According to GGA-PBEsol, Nb3Si5C8 in No. 156 (pressure: 3 GPa) has a D(E) averaged from about 0.4 eV below to about 0.4 eV above E_F of 0.354 states/eV per atom.
According to GGA-PBEsol, SnCo2Hf in No. 221 (remark: doubtful) has a D(E) averaged from about 0.4 eV below to about 0.4 eV above E_F of 0.746 states/eV per atom.
According to optB88-vdW, Mg4Hg2STe5 in P3m1 (at 3 GPa) has a D(E) averaged from about 0.4 eV below to about 0.4 eV above E_F of 0.333 states/eV per atom.
According to rev-vdW-DF2, MoWNb2Se8 in No. 25 (+2.25% strain along [100], no Poisson relaxation) has a D(E) averaged from about 0.4 eV below to about 0.4 eV above E_F of 0.432 states/eV per atom, a total energy per atom referenced to zero strain of 4.502 meV per atom and an applied uniaxial stress (σ > 0 for tension) of 3.236 GPa.